First-principles data

Q: What does LC-ωPBE + transition-state theory with a kT/h prefactor give for a Ga dangling bond back-bonded to three As atoms near the HfO2/GaAs(110) interface (1.0 Å into the GaAs from interface 2, the lower (110) face of GaAs against HfO2, total charge 0, reaction: Ga• + HCl → Ga-Cl + H) (remark: one path at one site in one model; the released atom ends up bonded, not free; an end point may not be fully relaxed; not checked against measurements)?
A: The log10 of the zero-point-energy-corrected forward reaction frequency in Hz (s⁻¹) at 125 °C is 6.2, the log10 of the zero-point-energy-corrected forward reaction frequency in Hz (s⁻¹) at 400 °C is 9.2, the zero-point-corrected log10 of the reverse reaction rate in s⁻¹ at 125 °C is -9.9 and the zero-point-corrected log10 of the reverse reaction rate in s⁻¹ at 400 °C is -0.3.

Task: estimate the HISS + transition-state theory with a kT/h prefactor result for a dangling bond on a Si atom bonded to three O atoms, near the interface of nitrided SiO2 on Si0.75Ge0.25(110) strained to Si (6.1 Å into the amorphous SiO2 from interface 1, total charge 0, reaction: Si• + HF → Si-F + H) (remark: one path at one site in one model; the released atom ends up bonded, not free; the reactants have a lower arrangement; not checked against measurements).
Answer: log10 of the zero-point-energy-corrected forward reaction frequency in Hz (s⁻¹) at 125 °C 2.1 and log10 of the zero-point-energy-corrected forward reaction frequency in Hz (s⁻¹) at 400 °C 6.8

Q: What does HSE06 + transition-state theory with a kT/h prefactor give for a Si dangling bond (backed by two Si and one O) near the interface of HfO2/SiO2 on Si(001) (model 2) (0.5 Å into the Si from interface 4, the lower (001) face of Si against SiO2, total charge 0, reaction: Si-H → H in one of that atom's back bonds) (remark: one path at one site in one model; this method missed its lab check)?
A: The log10 of the zero-point-energy-corrected forward reaction frequency in Hz (s⁻¹) at 125 °C is -12.2 and the log10 of the zero-point-energy-corrected forward reaction frequency in Hz (s⁻¹) at 400 °C is -1.7.

Task: estimate the RPBE + transition-state theory with a kT/h prefactor result for oxygen vacancy near the interface of germanium (001) with SiO2 (0.5 Å into the amorphous SiO2 from interface 1, total charge 0, reaction: Si-Ge + H2O → Si-OH + H-Ge) (remark: one path at one site in one model; may include a change elsewhere in the stack; more than one step, with one saddle converged; not checked against measurements).
Answer: log10 of the zero-point-energy-corrected forward reaction frequency in Hz (s⁻¹) at 125 °C -4.4, log10 of the zero-point-energy-corrected forward reaction frequency in Hz (s⁻¹) at 400 °C 2.9, zero-point-corrected log10 of the reverse reaction rate in s⁻¹ at 125 °C -1.7 and zero-point-corrected log10 of the reverse reaction rate in s⁻¹ at 400 °C 4.5